{"formula": "m-zirconia", "case": "O monovacancy neighboring a C dopant on an O site", "xc": "r2SCAN", "remark": "C_O–v_O(+8) is lower with its parts further apart; the host may rearrange around C_O–v_O(+8); C_O–v_O(+8) may not be converged", "metastable transition level above valence band (+8/+7) [eV]": 2.05}
{"formula": "tetragonal Ca4AsPO", "sg": "#107", "case": "As monovacancy", "xc": "r2SCAN with HSE06 band edges", "remark": "further charges may be stable", "unpaired electrons (charge +3)": 0.00, "unpaired electrons (charge +2)": 1, "unpaired electrons (charge +1)": 0.00}
{"formula": "tetragonal Ga2GeSe", "sg": "#122", "case": "Fe dopant on a Ga site", "xc": "r2SCAN with HSE06 band edges", "remark": "further charges may be stable", "transition level above valence band (0/-1) [eV]": 0.72, "transition level below conduction band (0/-1) [eV]": 0.47}
{"formula": "LaZnSn", "sg": "P63/mmc", "case": "neutral La vacancy, site 2b at 0 0 0.25, La-rich", "xc": "r2SCAN", "formation energy [eV]": 3.68}
{"formula": "Ca5Si2N6", "sg": "C2/m", "case": "S on N's site, site 4i at 0.36 0 0.07", "xc": "r2SCAN with HSE06 band edges", "transition level above valence band (+1/-1) [eV]": 2.44, "transition level below conduction band (+1/-1) [eV]": 1.29}
{"formula": "monoclinic TeSe2(100) surface", "sg": "#12", "case": "Se termination above Te", "xc": "r2SCAN+rVV10", "calculated gap at face [eV]": 0.82}
{"formula": "MgSeO3·2H2O", "sg": "P21/c", "xc": "r2SCAN", "formation energy [eV per atom]": -1.40}
{"formula": "orthorhombic Mn3Pd5", "sg": "#65", "case": "silicon dissolved at low concentration", "xc": "r2SCAN", "remark": "it replaces Mn", "heat of solution at saturation [eV]": 0.15, "change of volume [Å³ per solute atom]": -3.5}
{"formula": "o-hafnium oxide", "sg": "#29", "case": "Si dopant on a Hf site neighboring a La dopant on a Hf site", "xc": "r2SCAN", "remark": "the host may rearrange around La_Hf–Si_Hf(+1)", "transition level above valence band (+1/0) [eV]": -0.01}
{"formula": "monoclinic TlIn3S5(100) surface", "sg": "#12", "case": "TlS termination above In, from the bulk band edges", "xc": "HSE06", "electron affinity [eV]": 3.96}
{"formula": "bixbyite scandium oxide", "case": "W interstitial", "xc": "r2SCAN with HSE06 band edges", "remark": "further charges may be stable", "unpaired electrons (charge +6)": 0.00, "unpaired electrons (charge +5)": 1, "unpaired electrons (charge +4)": 2, "unpaired electrons (charge +3)": 3, "unpaired electrons (charge +1)": 1, "unpaired electrons (charge 0)": 0.00}
{"formula": "zinc-blende ZnSe", "sg": "F-43m", "case": "interstitial H", "xc": "HSE06", "metastable transition level above valence band (+1/0) [eV]": 2.23, "metastable transition level below conduction band (+1/0) [eV]": 0.19, "metastable transition level above valence band (0/-1) [eV]": 1.20, "metastable transition level below conduction band (0/-1) [eV]": 1.22}
{"formula": "θ-alumina", "case": "Al monovacancy neighboring a N dopant on an O site", "xc": "PBE0", "remark": "N_O–v_Al(+4) may not be converged; N_O–v_Al can rearrange into a lower defect", "transition level above valence band (+4/+3) [eV]": 0.84}
{"formula": "rhombohedral ScWN3", "sg": "#161", "case": "Mg dopant on a Sc site", "xc": "r2SCAN with HSE06 band edges", "transition level above valence band (+3/-1) [eV]": 1.03, "transition level below conduction band (+3/-1) [eV]": 1.41}
{"formula": "monoclinic K3Al2As3", "sg": "#11", "case": "K interstitial", "xc": "r2SCAN+rVV10 with HSE06 band edges", "transition level above valence band (+1/0) [eV]": 2.05, "transition level below conduction band (+1/0) [eV]": 0.04}
{"formula": "trigonal Ra2SrSe3", "sg": "#164", "case": "Se monovacancy, crystallographic site 2d, x/a = 1/3, y/b = 2/3, z/c = 0.85", "xc": "r2SCAN+rVV10 with HSE06 band edges", "remark": "further charges may be stable", "transition level above valence band (+2/+1) [eV]": 1.55, "transition level below conduction band (+2/+1) [eV]": 1.41, "transition level above valence band (+1/0) [eV]": 2.69, "transition level below conduction band (+1/0) [eV]": 0.27}